1. α-quartz GeO2 [P3121], Al on Ge's site next to Si on Ge's site, charge -1, C1 symmetry, local vibrational mode: the 2nd highest of 11, mostly of atoms other than the defect's Si and Al: DFT-r2SCAN (remark: its lab check passed, but had no case like this; may lie within the host's longitudinal optical band) ²⁸Si→³⁰Si isotope shift of the harmonic frequency for the defect's Si atom -1.7 1/cm
2. 2H-WSe2 [#194], V_Se–N_Se, 2H polytype, at the measured lattice, charge -1, C1 symmetry, local vibrational mode: the 2nd highest of 4: DFT-r2SCAN (remark: the ground state's spin is unsure) isotopic shift in harmonic frequency on replacing the defect's ¹⁴N with ¹⁵N -18.9 1/cm
3. wurtzite GaN, Sc_Ga–Li_Ga, charge -2, Cs symmetry, local vibrational mode: the 6th highest of 9, mainly a stretch of N-Li, in a phonon gap: DFT-r2SCAN (remark: its lab check passed, but had no case like this) harmonic frequency shift on replacing the defect's ⁷Li with ⁶Li 23.0 1/cm, harmonic ¹⁴N → ¹⁵N isotope shift for an N atom 2.05 Å from the defect Li atom -6.4 1/cm
4. 4H-SiC, F_i–S_C, 4H polytype, charge +1, Cs symmetry, local vibrational mode: the only one found about its light atoms, mostly of atoms other than the defect's F, in a phonon gap: DFT-r2SCAN (remark: its lab check passed, but had no case like this; further local modes may be missing) change in harmonic vibrational frequency when carbon-13 replaces one carbon-12 atom 2.29 Å from the defect's fluorine -17.3 1/cm
5. cubic Y2O3 [#206], Si_Y–Si_Y, charge +2, C1 symmetry, local vibrational mode: the 3rd highest of 8: DFT-r2SCAN (remark: its lab check passed, but had no case like this) harmonic isotope shift for ²⁸Si → ³⁰Si at both Si atoms of the defect -7.9 1/cm
6. zircon-type HfSiO4, H_i–La_Hf, charge 0, C1 symmetry, local vibrational mode: the highest of 4, mainly a stretch of O-H: DFT-r2SCAN (remark: rough, as the stretch pulls hard on its neighbours) Δω_harm (H→D at the defect) -876.5 1/cm, H/D wavenumber ratio in the harmonic approximation on deuteration of the defect 1.373, ¹⁶O → ¹⁸O isotope shift of the harmonic frequency for an O atom 0.99 Å from the defect H atom -10.5 1/cm